DFT results

r2SCAN meta-GGA gives Al3BC (space group Pnma) a mass density of 2.86 g cm⁻³ and a cohesive energy of 5.11 eV per atom.

r2SCAN meta-GGA predicts that alpha-cristobalite SiO$_{2}$ has a mass density of 2.32 g cm⁻³, a decomposition energy ΔE$_{d}$ (compound minus competing phases) of 7 meV atom⁻¹ and a cohesive energy of 6.46 eV per atom. In experiments on it, the density is 2.26 g/cm³ (cristobalite, X-ray density, phase in fly ash sintered at 1200 C, X-ray diffraction) and the cohesive energy is 6.4 eV per atom (α-cristobalite).

DFT (PBE) predicts that hexagonal CoBaO$_{3}$ has a mass density of 6.05 g cm⁻³, a decomposition energy ΔE$_{d}$ (compound minus competing phases) of -87 meV atom⁻¹, a cohesive energy of 5.08 eV per atom and a N(E$_{F}$) of 0.52 per eV per atom. In experiments on it, the density is 6.1 g/cm³ (BaNiO3 type).

r²SCAN+rVV10 gives RbPF6 (space group R-3) a mass density of 3.54 g cm⁻³, a decomposition energy ΔE$_{d}$ (compound minus competing phases) of -224 meV atom⁻¹ and a cohesive energy of 4.29 eV per atom.

r2SCAN meta-GGA predicts that RhAgK$_{2}$F$_{6}$ (space group R3) has a mass density of 4.15 g cm⁻³, a decomposition energy ΔE$_{d}$ (compound minus competing phases) of 22 meV atom⁻¹ and a cohesive energy of 3.74 eV per atom.

r2SCAN meta-GGA gives Hf4SiBi2 (space group I4/mcm) a mass density of 12.31 g cm⁻³, a decomposition energy ΔE$_{d}$ (compound minus competing phases) of 12 meV atom⁻¹, a cohesive energy of 5.42 eV per atom and a N(E$_{F}$) of 0.73 per eV per atom.

r²SCAN+U gives VNiO$_{4}$ (space group C2/c) a mass density of 4.30 g cm⁻³.

r2SCAN meta-GGA predicts that Cu2Mg3Ni2O8 (space group C2/m) has a mass density of 5.06 g cm⁻³, a decomposition energy ΔE$_{d}$ (compound minus competing phases) of 64 meV atom⁻¹ and a cohesive energy of 4.70 eV per atom.

r2SCAN meta-GGA gives CsNb4O6 (space group P4/mmm) a mass density of 6.76 g cm⁻³, a decomposition energy ΔE$_{d}$ (compound minus competing phases) of 44 meV atom⁻¹, a cohesive energy of 6.36 eV per atom and a N(E$_{F}$) of 0.28 per eV per atom.

DFT (PBE) predicts that Mg$_{6}$Gd (space group R-3m) has a mass density of 2.94 g cm⁻³, a decomposition energy ΔE$_{d}$ (compound minus competing phases) of 36 meV atom⁻¹, a cohesive energy of 1.83 eV per atom and a N(E$_{F}$) of 0.66 per eV per atom.

r²SCAN+rVV10 gives OsCsO$_{3}$F$_{3}$ (space group R3) a mass density of 5.31 g cm⁻³, a decomposition energy ΔE$_{d}$ (compound minus competing phases) of -62 meV atom⁻¹ and a cohesive energy of 4.46 eV per atom.

r²SCAN+U predicts that ZnCoSe$_{2}$O$_{6}$ (space group C2) has a mass density of 3.80 g cm⁻³ and a decomposition energy ΔE$_{d}$ (compound minus competing phases) of 46 meV atom⁻¹.

r²SCAN+rVV10 predicts that Rb2NaAgBr6 (space group I4/m) has a mass density of 4.07 g cm⁻³, a decomposition energy ΔE$_{d}$ (compound minus competing phases) of 82 meV atom⁻¹ and a cohesive energy of 2.70 eV per atom.

r2SCAN meta-GGA gives LuPmO$_{3}$ (space group Cm) a mass density of 8.61 g cm⁻³ and a decomposition energy ΔE$_{d}$ (compound minus competing phases) of 21 meV atom⁻¹.

r2SCAN meta-GGA gives OsSbAs (space group P2$_{1}$/c) a mass density of 11.09 g cm⁻³, a decomposition energy ΔE$_{d}$ (compound minus competing phases) of 27 meV atom⁻¹ and a cohesive energy of 4.66 eV per atom.

r²SCAN+rVV10 predicts that Ba$_{4}$RbSb$_{3}$O (space group I4/mcm) has a mass density of 5.11 g cm⁻³, a decomposition energy ΔE$_{d}$ (compound minus competing phases) of -32 meV atom⁻¹ and a cohesive energy of 3.90 eV per atom.

r2SCAN meta-GGA gives ordered Rb$_{0.6}$Na$_{0.4}$YO$_{2}$ (space group P-1) a mass density of 4.66 g cm⁻³ and a cohesive energy of 5.61 eV per atom.

optB86b-vdW gives Si2O2NF (space group P21) a mass density of 2.69 g cm⁻³ and a decomposition energy ΔE$_{d}$ (compound minus competing phases) of 14 meV atom⁻¹.

r2SCAN meta-GGA predicts that AgCsCl$_{3}$ (space group I4/mmm) has a mass density of 4.14 g cm⁻³, a decomposition energy ΔE$_{d}$ (compound minus competing phases) of -36 meV atom⁻¹, a cohesive energy of 2.83 eV per atom and a N(E$_{F}$) of 0.17 per eV per atom.

r²SCAN+D3 gives GdLa$_{3}$O$_{4}$Cl$_{4}$ (space group P4mm) a mass density of 5.73 g cm⁻³ and a decomposition energy ΔE$_{d}$ (compound minus competing phases) of 7 meV atom⁻¹.

DFT (PBE) gives MnS$_{3}$ (space group Pnma) a mass density of 3.86 g cm⁻³, a decomposition energy ΔE$_{d}$ (compound minus competing phases) of 222 meV atom⁻¹, a cohesive energy of 3.48 eV per atom and a N(E$_{F}$) of 0.38 per eV per atom.

r²SCAN+D4 gives P8O17 (space group P1) a mass density of 2.57 g cm⁻³ and a decomposition energy ΔE$_{d}$ (compound minus competing phases) of 72 meV atom⁻¹.

r2SCAN meta-GGA gives BeCoMgH$_{5}$ (space group P4/nmm) (spin polarization neglected) a mass density of 3.03 g cm⁻³ and a cohesive energy of 2.82 eV per atom.

r²SCAN+D4 predicts that ordered NbI$_{3.5}$Br$_{0.5}$ (space group Cc) has a mass density of 5.25 g cm⁻³.

r2SCAN meta-GGA gives CaNa$_{2}$S$_{2}$ (space group Pbcn) a mass density of 1.97 g cm⁻³, a decomposition energy ΔE$_{d}$ (compound minus competing phases) of 141 meV atom⁻¹ and a cohesive energy of 3.64 eV per atom.

r2SCAN meta-GGA predicts that Ba3CuNbN4 (space group P4/nmm) (no spin) has a mass density of 5.86 g cm⁻³, a cohesive energy of 4.80 eV per atom and a N(E$_{F}$) of 0.34 per eV per atom.

r²SCAN+U gives FePO$_{4}$ (space group C222$_{1}$) a mass density of 2.70 g cm⁻³ and a decomposition energy ΔE$_{d}$ (compound minus competing phases) of 27 meV atom⁻¹. Experimentally, FePO4 (phase not stated) has a density of 3.04 g/cm³.

r²SCAN+rVV10 gives Zr$_{3}$Mg$_{7}$As$_{4}$Se$_{6}$ (space group R3m) (spin polarization neglected) a mass density of 4.98 g cm⁻³, a cohesive energy of 4.30 eV per atom and a N(E$_{F}$) of 0.073 per eV per atom.

r2SCAN meta-GGA gives LaCoGe (space group P4/nmm) a mass density of 7.15 g cm⁻³ and a N(E$_{F}$) of 0.44 per eV per atom.

r²SCAN+rVV10 predicts that Sc3SbS6 (space group R3) has a mass density of 3.40 g cm⁻³, a decomposition energy ΔE$_{d}$ (compound minus competing phases) of 61 meV atom⁻¹ and a cohesive energy of 5.07 eV per atom.

DFT (PBE) predicts that Sn$_{3}$IrSr (space group I4mm) has a mass density of 7.99 g cm⁻³, a decomposition energy ΔE$_{d}$ (compound minus competing phases) of 12 meV atom⁻¹, a cohesive energy of 4.16 eV per atom and a N(E$_{F}$) of 0.35 per eV per atom.

r2SCAN meta-GGA predicts that Zr$_{5}$CSb$_{3}$ (space group P6$_{3}$/mcm) has a mass density of 7.70 g cm⁻³, a decomposition energy ΔE$_{d}$ (compound minus competing phases) of -20 meV atom⁻¹, a cohesive energy of 5.74 eV per atom and a N(E$_{F}$) of 0.69 per eV per atom.